Calculated properties

Au7Ag2 (P-31m) | MACE-MPA-0 (machine-learned potential) (remark: without LO-TO splitting) | ω<sub>max</sub>(Γ): 131 1/cm
Ca<sub>2</sub>Au<sub>2</sub>STeF<sub>2</sub> (P4mm) | r2SCAN+rVV10 (remark: without LO-TO splitting) | ω<sub>max</sub>(Γ): 327 1/cm
RbKC2O2 (Cmcm), -3% uniaxial strain along [010] | DD-r2SCANH | computed band gap: 5.22 eV
In<sub>4</sub>AlPAs<sub>4</sub> (Imm2) | r²SCAN | electron effective mass: 0.05 m₀
Ba<sub>2</sub>Zn<sub>7</sub>In intermetallic (P-4m2) | vdW-DF3-opt2 | average DOS within approximately ±0.2 eV of the Fermi level: 0.667 states/eV per atom
BaAs<sub>2</sub>O<sub>6</sub> (C2/c), [001] axis strained uniaxially by +1.5% | DD-r2SCANH | computed minimum direct band gap: 6.481 eV
calcium osmium iron oxide CaOsFeO<sub>6</sub> (P-31m), using the BaOsFeO<sub>6</sub> cell parameters | r²SCAN | total magnetic moment per atom: 0.33 μB/atom
Co3Pd2Fe3 (P3m1), on the lattice of Co3Pd2Ge3 | DFT-LDA | computed band gap: 0.00 eV
TaTi4S7Se3 (P3m1) | r2SCAN+D3(BJ) | D<sub>calc</sub>: 4.649 g/cm³ | mean NN distance: 2.450 Å | length of lattice vector a: 3.431 Å | unit-cell parameter c: 29.22 Å | average nearest-neighbor distance at the 6-coordinate Ti site: 2.449 Å
FeRh<sub>3</sub>Ni<sub>3</sub> intermetallic (I4mm) | SCAN+rVV10 | total magnetic moment per atom: 0.89 μB/atom
copper germanide Cu<sub>2</sub>Ge (Fm-3m) | HSE | computed band gap: 0.00 eV
Li<sub>3</sub>POSe<sub>3</sub> (Cm) | SevenNet-0 (machine-learned potential) | volume per atom: 20.1 Å^3/atom
Ca<sub>4</sub>SnGeS<sub>6</sub> (C2/m) | DFT-LDA (remark: doubtful) | electron effective mass: 0.17 m₀
Ag2ZnGeSe3Te (Cm) | GGA-PBEsol | formation energy from the elements: -0.21 eV/atom
LiNbO3-type ZnGeO3 (R3c) | DFT-LDA | volume per atom: 9.5 Å^3/atom
Fe3CoPd2Ni6 (P4mm), +1.5% biaxial strain in the (110) plane, other dimensions held | r²SCAN | mean NN distance: 2.516 Å | shortest Pd nearest-neighbour distance: 2.565 Å | maximum distance from Pd to its first-shell neighbors: 2.705 Å
La4PdAg3 (Pmm2), +0.75% biaxial strain in the (001) plane | HSE | computed band gap: 0.00 eV
Pd<sub>3</sub>Ni<sub>3</sub>GeSi<sub>5</sub> (P4mm), -3.6% [110] uniaxial strain, lateral dimensions fixed | HSE12s | computed band gap: 0.00 eV
SnSb4Se7 (P-3m1) | r2SCAN+rVV10 | modulus of rigidity (Hill average): 23.45 GPa | polycrystalline Young's modulus (Hill): 58.36 GPa | elastic stiffness constant C<sub>11</sub>: 91.41 GPa | elastic stiffness constant C<sub>12</sub>: 26.80 GPa | elastic stiffness constant C<sub>13</sub>: 22.43 GPa
Al<sub>4</sub>BP<sub>5</sub> (I-4m2) | LAK | formation energy from the elements: -0.54 eV/atom
hafnium gallium carbide Hf<sub>2</sub>GaC (R3m) | HSE | computed band gap: 0.00 eV
C<sub>7</sub>H<sub>6</sub>N<sub>2</sub> (P2<sub>1</sub>), at 0.5 gigapascals | rVV10 | electron effective mass: 2.80 m₀
lead cadmium tin telluride Pb<sub>2</sub>CdSnTe<sub>4</sub> (Cccm), [100] axis strained uniaxially by +0.8% | PET-OMat-S (machine-learned potential) | volume per atom: 33.2 Å^3/atom
manganese cadmium oxide Mn<sub>3</sub>CdO<sub>4</sub> (Pmmm), using the Mg<sub>3</sub>CdO<sub>4</sub> cell parameters | PBEsol+DMFT | largest local d moment surviving at long times in the paramagnet: 4.835 μ_B | max. d-shell μ<sub>inst</sub>: 4.851 μ_B